Relaxed structures from a DFT study of Be on Si's site at the C core of the Lomer edge dislocation in SiC (F-43m)

They can include metastable forms and reference structures, such as a clean host or a free molecule. Learned potentials proposed many of the starting structures, and made any amorphous part.

The defect in the dipole's cell (BeC280Si279, charge +2), relaxed in r2SCAN:
560
Lattice="15.3561 -15.482 -1.5404 15.3562 15.482 1.5401 0 0 12.3218" pbc="T T T"
Si 15.277 -13.824 -0.001
C 13.862 -12.653 -0.001
C 16.941 -12.728 0
Si 15.744 -9.398 -0.001
Si 18.823 -9.446 -0.001
Si 12.74 -9.311 -0.001
Si 9.735 -9.188 0
C 20.429 -8.359 -0.001
C 14.277 -8.259 -0.001
C 17.31 -8.307 -0.001
C 8.191 -8.183 0.001
C 11.275 -8.195 0
Si 6.647 -5.154 0.001
Si 9.727 -5.153 0.001
Si 12.738 -5.066 0
Si 15.733 -4.988 -0.001
Si 18.819 -4.956 -0.001
Si 21.965 -4.891 -0.002
Si 25.122 -4.891 -0.002
C 8.188 -4.171 0.001
C 5.175 -4.054 0.002
C 11.2 -4.052 0
C 14.167 -3.9 -0.001
C 17.216 -3.86 -0.001
C 20.338 -3.799 -0.002
C 26.747 -3.799 -0.003
C 23.543 -3.703 -0.002
Si 7.033 -1.036 0.001
Si 9.338 -1.035 0
Si 4.172 -0.673 0.001
Si 12.197 -0.672 0
Si 1.117 -0.581 0.001
Si 15.252 -0.58 0
Si 18.358 -0.519 0
Si 28.72 -0.516 -0.001
Si 21.54 -0.387 -0.003
Si 25.531 -0.373 0.001
Be 24.905 2.161 1.267
C 15.045 -14.907 1.54
Si 14.059 -11.564 1.54
Si 17.113 -11.635 1.54
C 18.751 -10.565 1.539
C 15.653 -10.492 1.539
C 12.672 -10.363 1.542
Si 8.189 -7.171 1.543
Si 11.277 -7.176 1.542
Si 14.289 -7.192 1.54
Si 17.323 -7.196 1.539
Si 20.433 -7.211 1.539
Si 23.543 -7.216 1.539
C 6.641 -6.169 1.542
C 9.737 -6.168 1.541
C 12.782 -6.111 1.54
C 15.788 -6.08 1.54
C 18.865 -6.079 1.539
C 21.987 -6.043 1.539
Si 8.186 -3.168 1.541
Si 5.246 -3.012 1.541
Si 11.126 -3.011 1.54
Si 14.041 -2.818 1.54
Si 17.096 -2.761 1.54
Si 20.249 -2.683 1.538
Si 26.833 -2.682 1.536
Si 23.543 -2.558 1.538
C 6.768 -2.044 1.541
C 9.604 -2.043 1.54
C 3.924 -1.754 1.541
C 12.447 -1.752 1.54
C 15.468 -1.666 1.54
C 18.562 -1.614 1.54
C 28.518 -1.613 1.538
C 21.767 -1.495 1.537
C 25.309 -1.497 1.533
Si 6.228 1.438 1.54
Si 10.14 1.44 1.54
Si 3.032 1.598 1.54
Si 13.335 1.6 1.54
Si 16.439 1.659 1.54
Si 19.485 1.745 1.542
Si 27.553 1.751 1.537
Si 22.374 2.074 1.544
C 8.187 2.409 1.54
C 4.767 2.654 1.54
C 11.603 2.654 1.54
C 14.782 2.753 1.54
C 17.857 2.822 1.542
C 26.329 3.1 1.53
C 23.635 3.336 1.549
Si 6.62 5.94 1.54
Si 9.755 5.94 1.54
Si 12.908 6.035 1.54
Si 15.991 6.081 1.541
Si 19.002 6.162 1.543
Si 22.012 6.283 1.543
C 8.188 7.104 1.539
C 11.303 7.123 1.54
C 14.424 7.172 1.54
C 17.462 7.214 1.542
C 20.467 7.277 1.542
Si 18.994 10.413 1.542
Si 12.912 10.526 1.539
Si 15.999 10.492 1.541
C 14.514 11.621 1.54
C 17.564 11.578 1.541
C 20.789 3.024 1.557
Si 15.305 -13.821 3.08
C 13.902 -12.656 3.078
C 16.958 -12.728 3.08
Si 15.744 -9.398 3.079
Si 18.824 -9.446 3.08
Si 12.739 -9.311 3.081
Si 9.734 -9.186 3.088
C 20.429 -8.359 3.08
C 14.277 -8.26 3.081
C 17.31 -8.307 3.079
C 8.189 -8.183 3.085
C 11.275 -8.194 3.084
Si 6.647 -5.154 3.082
Si 9.727 -5.153 3.082
Si 12.737 -5.066 3.081
Si 15.732 -4.988 3.08
Si 18.818 -4.956 3.08
Si 21.964 -4.892 3.08
Si 25.122 -4.892 3.079
C 8.187 -4.171 3.081
C 5.174 -4.054 3.082
C 11.2 -4.052 3.08
C 14.167 -3.9 3.08
C 17.216 -3.859 3.08
C 20.338 -3.798 3.08
C 26.748 -3.799 3.078
C 23.542 -3.703 3.079
Si 7.033 -1.036 3.081
Si 9.338 -1.035 3.08
Si 4.171 -0.673 3.081
Si 12.197 -0.672 3.08
Si 1.114 -0.581 3.08
Si 15.252 -0.58 3.08
Si 18.356 -0.521 3.08
Si 28.716 -0.517 3.076
Si 21.521 -0.403 3.074
Si 25.539 -0.39 3.058
C 5.892 0.38 3.081
C 10.478 0.381 3.08
C 2.787 0.516 3.081
C 13.582 0.518 3.08
C 16.675 0.576 3.081
C 19.778 0.662 3.083
C 27.285 0.665 3.077
C 22.781 0.992 3.141
Si 8.187 3.576 3.08
Si 4.901 3.76 3.08
Si 11.471 3.76 3.08
Si 14.616 3.847 3.08
Si 17.671 3.913 3.081
Si 20.629 4.101 3.084
Si 26.473 4.113 3.064
Si 23.574 4.301 3.08
C 6.593 4.778 3.08
C 9.781 4.779 3.08
C 12.979 4.916 3.08
C 16.08 4.986 3.081
C 19.071 5.102 3.081
C 22.03 5.271 3.08
C 25.083 5.299 3.088
Si 11.298 8.271 3.08
Si 14.409 8.284 3.08
Si 17.446 8.285 3.081
Si 20.46 8.301 3.082
C 9.743 9.438 3.079
C 12.866 9.401 3.079
C 15.945 9.398 3.081
C 18.954 9.365 3.082
Si 14.631 12.722 3.08
Si 17.686 12.663 3.081
C 16.259 13.814 3.081
C 24.24 0.935 3.231
C 15.058 -14.907 4.62
Si 14.07 -11.565 4.62
Si 17.119 -11.634 4.62
C 18.755 -10.564 4.62
C 15.658 -10.492 4.619
C 12.675 -10.371 4.618
Si 8.187 -7.171 4.624
Si 11.277 -7.175 4.623
Si 14.289 -7.192 4.62
Si 17.323 -7.196 4.62
Si 20.433 -7.211 4.62
Si 23.543 -7.216 4.62
C 6.639 -6.169 4.623
C 9.736 -6.167 4.622
C 12.781 -6.11 4.621
C 15.788 -6.08 4.62
C 18.866 -6.079 4.62
C 21.987 -6.043 4.62
Si 8.186 -3.168 4.621
Si 5.246 -3.012 4.622
Si 11.125 -3.01 4.62
Si 14.041 -2.817 4.62
Si 17.095 -2.76 4.62
Si 20.249 -2.68 4.622
Si 26.837 -2.681 4.617
Si 23.543 -2.555 4.62
C 6.768 -2.044 4.621
C 9.604 -2.043 4.62
C 3.925 -1.754 4.621
C 12.447 -1.751 4.62
C 15.467 -1.665 4.62
C 18.561 -1.613 4.621
C 28.52 -1.612 4.618
C 21.768 -1.49 4.622
C 25.313 -1.494 4.62
Si 6.232 1.438 4.621
Si 10.137 1.44 4.62
Si 3.042 1.599 4.621
Si 13.327 1.6 4.62
Si 16.42 1.661 4.621
Si 19.44 1.752 4.624
Si 27.638 1.753 4.617
Si 22.248 2.116 4.641
Si 24.834 2.121 4.603
C 8.187 2.408 4.62
C 4.773 2.654 4.621
C 11.599 2.654 4.62
C 14.77 2.754 4.621
C 17.825 2.825 4.622
C 20.7 3.051 4.627
C 26.384 3.055 4.61
C 23.541 3.336 4.623
Si 6.62 5.94 4.62
Si 9.754 5.94 4.62
Si 12.907 6.035 4.62
Si 15.988 6.081 4.621
Si 18.999 6.163 4.621
Si 22.009 6.283 4.624
C 8.187 7.104 4.62
C 11.302 7.123 4.62
C 14.423 7.172 4.62
C 17.46 7.214 4.621
C 20.466 7.276 4.621
Si 18.994 10.413 4.622
Si 12.912 10.525 4.62
Si 15.998 10.492 4.621
C 14.514 11.621 4.62
C 17.564 11.578 4.621
Si 15.31 -13.821 6.161
C 13.909 -12.654 6.16
C 16.962 -12.727 6.161
Si 15.745 -9.398 6.16
Si 18.825 -9.446 6.16
Si 12.739 -9.314 6.16
Si 9.731 -9.196 6.163
C 20.43 -8.358 6.16
C 14.276 -8.262 6.159
C 17.311 -8.307 6.16
C 8.188 -8.188 6.163
C 11.272 -8.2 6.161
Si 6.646 -5.153 6.162
Si 9.727 -5.151 6.161
Si 12.738 -5.064 6.16
Si 15.733 -4.987 6.16
Si 18.819 -4.955 6.161
Si 21.965 -4.891 6.161
Si 25.122 -4.891 6.16
C 8.186 -4.17 6.161
C 5.174 -4.053 6.162
C 11.2 -4.051 6.16
C 14.167 -3.899 6.16
C 17.216 -3.859 6.16
C 20.339 -3.797 6.162
C 26.747 -3.798 6.16
C 23.543 -3.701 6.16
Si 7.034 -1.036 6.161
Si 9.338 -1.036 6.161
Si 4.174 -0.674 6.161
Si 12.195 -0.672 6.161
Si 1.121 -0.582 6.161
Si 15.249 -0.581 6.161
Si 18.355 -0.519 6.162
Si 28.727 -0.519 6.159
Si 21.54 -0.378 6.159
Si 25.539 -0.379 6.154
C 5.895 0.38 6.161
C 10.476 0.381 6.161
C 2.793 0.517 6.161
C 13.579 0.518 6.161
C 16.669 0.576 6.161
C 19.768 0.67 6.162
C 27.313 0.671 6.157
C 22.745 1.049 6.17
C 24.325 1.042 6.157
Si 8.187 3.576 6.16
Si 4.904 3.76 6.161
Si 11.469 3.76 6.161
Si 14.61 3.848 6.161
Si 17.659 3.916 6.162
Si 20.608 4.108 6.169
Si 26.48 4.109 6.157
Si 23.546 4.303 6.167
C 6.594 4.779 6.16
C 9.78 4.779 6.16
C 12.975 4.917 6.161
C 16.072 4.988 6.162
C 19.056 5.108 6.164
C 22.015 5.274 6.164
C 25.075 5.278 6.162
Si 11.298 8.271 6.16
Si 14.408 8.284 6.161
Si 17.444 8.285 6.162
Si 20.458 8.3 6.163
C 9.743 9.439 6.16
C 12.866 9.401 6.16
C 15.944 9.398 6.161
C 18.953 9.365 6.162
Si 14.632 12.722 6.16
Si 17.687 12.662 6.161
C 16.26 13.814 6.16
C 15.06 -14.906 7.701
Si 14.071 -11.565 7.701
Si 17.12 -11.633 7.701
C 18.755 -10.564 7.701
C 15.659 -10.491 7.7
C 12.675 -10.371 7.699
Si 8.187 -7.17 7.7
Si 11.277 -7.174 7.698
Si 14.29 -7.191 7.699
Si 17.324 -7.195 7.7
Si 20.433 -7.211 7.701
Si 23.544 -7.216 7.7
C 6.639 -6.169 7.702
C 9.736 -6.167 7.7
C 12.782 -6.11 7.699
C 15.789 -6.079 7.7
C 18.866 -6.079 7.701
C 21.988 -6.043 7.7
Si 8.186 -3.168 7.702
Si 5.247 -3.012 7.702
Si 11.126 -3.011 7.701
Si 14.041 -2.817 7.701
Si 17.096 -2.76 7.701
Si 20.253 -2.675 7.701
Si 26.834 -2.675 7.699
Si 23.544 -2.55 7.7
C 6.768 -2.044 7.702
C 9.604 -2.043 7.701
C 3.926 -1.754 7.702
C 12.447 -1.751 7.701
C 15.467 -1.666 7.701
C 18.561 -1.612 7.701
C 28.524 -1.613 7.7
C 21.772 -1.483 7.7
C 25.314 -1.485 7.698
Si 6.234 1.438 7.701
Si 10.137 1.44 7.701
Si 3.046 1.599 7.701
Si 13.326 1.6 7.701
Si 16.418 1.661 7.702
Si 19.439 1.754 7.704
Si 27.647 1.755 7.7
Si 22.254 2.098 7.713
Si 24.836 2.103 7.703
C 8.187 2.408 7.701
C 4.775 2.654 7.701
C 11.598 2.654 7.701
C 14.768 2.755 7.701
C 17.822 2.827 7.702
C 20.703 3.048 7.707
C 26.386 3.051 7.697
C 23.544 3.327 7.704
Si 6.621 5.94 7.701
Si 9.753 5.941 7.701
Si 12.905 6.036 7.701
Si 15.985 6.082 7.702
Si 18.994 6.165 7.705
Si 22.003 6.283 7.705
C 8.187 7.105 7.7
C 11.301 7.123 7.701
C 14.421 7.173 7.701
C 17.457 7.216 7.704
C 20.462 7.277 7.704
Si 18.994 10.412 7.703
Si 12.913 10.526 7.701
Si 15.999 10.491 7.702
C 14.514 11.621 7.701
C 17.564 11.577 7.702
Si 15.307 -13.821 9.241
C 13.906 -12.654 9.241
C 16.96 -12.727 9.241
Si 15.745 -9.398 9.241
Si 18.824 -9.446 9.241
Si 12.74 -9.308 9.236
Si 9.733 -9.186 9.234
C 20.429 -8.359 9.241
C 14.278 -8.259 9.238
C 17.31 -8.307 9.241
C 8.189 -8.182 9.239
C 11.275 -8.194 9.236
Si 6.647 -5.153 9.242
Si 9.727 -5.153 9.241
Si 12.738 -5.066 9.24
Si 15.733 -4.988 9.24
Si 18.82 -4.954 9.24
Si 21.966 -4.89 9.24
Si 25.122 -4.89 9.239
C 8.187 -4.171 9.242
C 5.175 -4.054 9.243
C 11.2 -4.052 9.241
C 14.167 -3.9 9.241
C 17.217 -3.859 9.241
C 20.34 -3.796 9.24
C 26.748 -3.798 9.239
C 23.543 -3.701 9.239
Si 7.034 -1.037 9.242
Si 9.338 -1.036 9.242
Si 4.175 -0.674 9.242
Si 12.195 -0.672 9.241
Si 1.122 -0.582 9.242
Si 15.25 -0.581 9.241
Si 18.356 -0.519 9.242
Si 28.729 -0.518 9.241
Si 21.547 -0.377 9.243
Si 25.541 -0.378 9.243
C 5.896 0.38 9.242
C 10.476 0.381 9.241
C 2.794 0.517 9.242
C 13.579 0.518 9.241
C 16.67 0.576 9.242
C 19.769 0.67 9.243
C 27.317 0.671 9.24
C 24.343 1.05 9.243
Si 8.187 3.576 9.241
Si 4.904 3.76 9.241
Si 11.469 3.76 9.241
Si 14.61 3.848 9.242
Si 17.66 3.915 9.243
Si 20.612 4.103 9.248
Si 26.48 4.107 9.241
Si 23.548 4.296 9.246
C 6.594 4.779 9.241
C 9.78 4.779 9.241
C 12.975 4.917 9.241
C 16.073 4.988 9.242
C 19.059 5.106 9.246
C 22.017 5.271 9.245
C 25.075 5.276 9.242
Si 11.298 8.271 9.241
Si 14.408 8.285 9.242
Si 17.445 8.285 9.244
Si 20.458 8.3 9.244
C 9.743 9.439 9.24
C 12.866 9.401 9.241
C 15.945 9.398 9.243
C 18.953 9.365 9.244
Si 14.633 12.721 9.241
Si 17.688 12.662 9.242
C 16.263 13.813 9.242
C 22.746 1.051 9.253
C 15.05 -14.907 10.781
Si 14.06 -11.564 10.78
Si 17.114 -11.634 10.781
C 18.752 -10.565 10.782
C 15.654 -10.492 10.781
C 12.678 -10.358 10.775
Si 8.189 -7.171 10.781
Si 11.277 -7.176 10.78
Si 14.289 -7.192 10.78
Si 17.324 -7.196 10.781
Si 20.433 -7.211 10.781
Si 23.544 -7.216 10.78
C 6.641 -6.169 10.783
C 9.737 -6.168 10.781
C 12.782 -6.111 10.78
C 15.789 -6.08 10.78
C 18.866 -6.079 10.78
C 21.988 -6.043 10.78
Si 8.187 -3.168 10.782
Si 5.247 -3.012 10.783
Si 11.126 -3.011 10.782
Si 14.042 -2.817 10.781
Si 17.097 -2.76 10.781
Si 20.253 -2.677 10.78
Si 26.833 -2.677 10.779
Si 23.547 -2.551 10.779
C 6.769 -2.044 10.783
C 9.605 -2.043 10.782
C 3.926 -1.754 10.783
C 12.447 -1.752 10.781
C 15.468 -1.666 10.781
C 18.563 -1.612 10.782
C 28.522 -1.612 10.781
C 21.772 -1.49 10.78
C 25.314 -1.493 10.779
Si 6.233 1.438 10.782
Si 10.138 1.44 10.782
Si 3.044 1.599 10.782
Si 13.328 1.6 10.781
Si 16.421 1.661 10.781
Si 19.443 1.751 10.783
Si 27.643 1.756 10.781
Si 22.26 2.097 10.793
Si 24.839 2.097 10.802
C 8.188 2.408 10.782
C 4.774 2.654 10.782
C 11.599 2.654 10.781
C 14.771 2.754 10.782
C 17.826 2.825 10.783
C 20.709 3.043 10.791
C 26.385 3.054 10.783
C 23.549 3.326 10.788
Si 6.621 5.94 10.781
Si 9.754 5.941 10.781
Si 12.907 6.035 10.782
Si 15.989 6.081 10.783
Si 19.001 6.16 10.787
Si 22.01 6.281 10.784
C 8.188 7.104 10.781
C 11.302 7.123 10.781
C 14.423 7.172 10.782
C 17.462 7.213 10.786
C 20.466 7.275 10.786
Si 18.994 10.413 10.784
Si 12.912 10.527 10.781
Si 15.999 10.492 10.783
C 14.515 11.621 10.782
C 17.565 11.578 10.783
C 5.893 0.38 12.322
C 10.478 0.381 12.322
C 2.789 0.517 12.322
C 13.582 0.518 12.322
C 16.675 0.576 12.322
C 19.778 0.665 12.322
C 27.298 0.666 12.317
C 22.77 1.018 12.333
C 24.315 1.017 12.322
Si 8.187 3.576 12.322
Si 4.902 3.76 12.322
Si 11.472 3.76 12.322
Si 14.617 3.847 12.322
Si 17.673 3.912 12.323
Si 20.634 4.094 12.333
Si 26.479 4.121 12.32
Si 23.575 4.3 12.324
C 6.593 4.778 12.322
C 9.781 4.779 12.322
C 12.979 4.916 12.322
C 16.081 4.986 12.324
C 19.075 5.098 12.33
C 22.03 5.27 12.329
C 25.083 5.3 12.313
Si 11.298 8.271 12.321
Si 14.409 8.285 12.322
Si 17.446 8.285 12.324
Si 20.46 8.301 12.324
C 9.744 9.439 12.32
C 12.866 9.401 12.321
C 15.945 9.398 12.323
C 18.954 9.365 12.324
Si 14.632 12.722 12.322
Si 17.687 12.663 12.323
C 16.261 13.814 12.323
